the reaction AlH(CH3)2Br* + ScBr2* → AlH(CH3)Br* + Sc(CH3)Br2* on Al/Sc-terminated Al3Sc(111) was studied in harmonic transition-state theory on RPBE//rev-vdW-DF2 (remark: the saddle is only one stage's, and another may be higher; DFT didn't follow the whole path), where its log10 of the forward rate constant in s⁻¹ (200 °C, per site at unit coverages) equals 3.2, its log10 of the forward rate constant in s⁻¹ (300 °C, per site at unit coverages) equals 4.8, its log10 of the forward rate constant in s⁻¹ (400 °C, per site at unit coverages) equals 6.0 and its log10 of the backward rate constant in s⁻¹ (300 °C, per site at unit coverages) equals 4.5.

Within RPBE ΔSCF on r²SCAN+rVV10 geometries, a surface Rh atom (bonded to 9 Rh, and to O of the adsorbate; 0.1 Å above the adsorbate-free surface's top heavy atom; one of 2 alike) beside the adsorbed product of the step MoO2Cl2 → MoO2Cl* + Cl* on bare Rh(111) slab (adsorbed at an areal density of 1.01/nm²) (remark: its lab check passed, but had no case like this; the product may have lower forms) is found to have a core-level Rh 3d5/2 binding energy (from the Fermi level, calibrated to one measured line) of 307.06 eV and a core-level Rh 3d5/2 binding-energy shift (relative to the substrate's own line) of -0.16 eV.

the gas-phase dissociative electron attachment e⁻ + GaMe2(iBu) → GaMe(iBu)⁻ + CH3 was studied in ωB97M-V//ωB97X-D3(BJ) (remark: not checked against measurements), where its thermochemical threshold energy at 0 K equals 2.16 eV.

(cyclopentadienyl)tris(dimethylamido)hafnium adsorbed on hydroxylated monoclinic ZrO2(-111), with 4.5 bridging OH per nm² (1.33 nm² cell) was studied in transition-state theory on r²SCAN+rVV10 (remark: not checked against measurements; a lower, reacted state exists; includes a rearrangement of the surface), where its Arrhenius activation energy of molecular desorption (250 °C) equals 1.21 eV, its log10 of the prefactor of molecular desorption in s⁻¹ (250 °C) equals 22.8, its log10 of the rate constant of molecular desorption in s⁻¹ (150 °C) equals 8.5, its log10 of the rate constant of molecular desorption in s⁻¹ (250 °C) equals 11.2 and its log10 of the rate constant of molecular desorption in s⁻¹ (350 °C) equals 13.1.